DFT results

## perovskite-type LaRh3B
DFT (r2SCAN) results
shear modulus: 69.4 GPa
Young's modulus: 184 GPa
Poisson's ratio: 0.33
mass per unit volume: 9.86 g/cm^3
bulk modulus B: 176 GPa
universal elastic anisotropy (A_U): 0.34

## La2Ge2Si (space group No. 12)
DFT (r2SCAN) results
R(450 nm): 47 %
R(550 nm): 50 %
R(633 nm): 52 %
R(650 nm): 52 %